Computed values

With r²SCAN ΔSCF on r²SCAN+rVV10 geometries, we obtain for a surface Ir atom (bonded to 9 Ir, and to O of the adsorbate; 0.1 Å above the adsorbate-free surface's top heavy atom; one of 4 alike) beside the adsorbed product of the step O2 → O* + O* (O2 dissociates at its O-O bond) on clean Ir(111) surface (adsorbed at an areal density of 0.98/nm²) (remark: the product may have lower forms) an Ir 4f7/2 BE (vs. EF, one-point calibration to experiment) of 60.55 eV, an iridium 4f7/2 core-electron binding energy shift (ΔCEBE) from the same level in the substrate of -0.26 eV, an Ir 4f7/2 core-level shift excluding final-state screening, relative to the same line of the substrate of -0.26 eV and a ΔBE_final(Ir 4f7/2) vs. substrate peak of 0.00 eV.